Calculated properties

[DFT-PBEsol] YAgSe2 [P-3m1, trigonal]: θ_D from elastic constants = 219.0 K
[DFT-PBEsol] InZrF5 [Imm2, orthorhombic]: θ_D from elastic constants = 194.4 K
[DFT-PBEsol] CsK3Au2Sb2 [Pm]: θ_D from elastic constants = 120.7 K
[DFT-PBEsol] PtCd2In [P4/mmm, tetragonal]: θ_D from elastic constants = 169.7 K
[PET-OMat-S (machine-learned potential)] CaMgC3 [Pmn21, orthorhombic]: θ_D from elastic constants = 491.1 K
[DFT-PBEsol] Pb2HgSnSe4 [P2/m, monoclinic]: θ_D from elastic constants = 168.4 K
[PET-OMAD-S+D3(BJ) (machine-learned potential)] ordered In0.25Ga0.75Sb [Amm2, orthorhombic]: θ_D from elastic constants = 221.1 K
[SevenNet-l3i5 (machine-learned potential)] BeMg3S4 [Cm, monoclinic]: θ_D from elastic constants = 412.6 K
[DFT-PBEsol] ordered Rb0.5K1.5O [P-4m2, tetragonal]: θ_D from elastic constants = 240.6 K
[DFT-PBEsol] YGeBi [Cmcm, orthorhombic]: θ_D from elastic constants = 252.8 K
[MACE-MPA-0 (machine-learned potential)] In3BAsSb3 [Pm]: θ_D from elastic constants = 175.1 K
[DFT-PBEsol] Y2ScZrP4 [P2/m, monoclinic]: θ_D from elastic constants = 482.4 K
[DFT-PBEsol] CaLaPd6Au4 [Immm, orthorhombic]: θ_D from elastic constants = 269.3 K
[optB88-vdW] CaPtN [P4/mmm, tetragonal]: θ_D from elastic constants = 342.2 K
[DFT-PBEsol] Cu6TaVTe8 [P-4m2]: θ_D from elastic constants = 204.9 K
[DFT-PBEsol] Sr2Cu [Pnnm, orthorhombic]: θ_D from elastic constants = 164.6 K
[DFT-PBEsol] BaCuAs [P-6m2, hexagonal]: θ_D from elastic constants = 277.5 K
[PET-OMAD-S (machine-learned potential)] InAlPAs [P2221, orthorhombic]: θ_D from elastic constants = 310.9 K
[DFT-PBEsol] SnSiO3 [R-3, rhombohedral]: θ_D from elastic constants = 396.1 K
[DFT-PBEsol] SrCa2Al [P4/mmm, tetragonal]: θ_D from elastic constants = 257.5 K
[DFT-PBEsol] PbBe3TeSSe2 [Cm, monoclinic]: θ_D from elastic constants = 250.2 K
[DFT-PBEsol] Sn2Si5C [Cmm2, orthorhombic]: θ_D from elastic constants = 405.6 K
[DFT (LDA)] ZnSnSbBi [R3m]: θ_D from elastic constants = 173.3 K
[DFT-PBEsol] CoNi2RhAl4 [Pmmm, orthorhombic]: θ_D from elastic constants = 513.7 K
[DFT-PBEsol] CaMg2In2N4 [Cm, monoclinic]: θ_D from elastic constants = 423.0 K
[PET-MAD-S 1.6+D3(BJ) (machine-learned potential)] MgCd3STe3 [Pm, monoclinic]: θ_D from elastic constants = 173.6 K
[DFT-HSE06] VMoSi4 [C2/m]: θ_D from elastic constants = 759.9 K
[DFT-PBEsol] WNb3Si3Ge [Pm]: θ_D from elastic constants = 329.6 K
[DFT-r2SCAN] Zr3N4 [C2/m, monoclinic]: θ_D from elastic constants = 620.1 K
[DFT-PBEsol] InSc2Al2N5 [Imm2, orthorhombic]: θ_D from elastic constants = 548.9 K
[DFT-PBEsol] Ga2AlPSb2 [P3m1, trigonal]: θ_D from elastic constants = 294.3 K
[DFT-PBEsol] BaYAgTe3 [Cmcm, orthorhombic]: θ_D from elastic constants = 185.7 K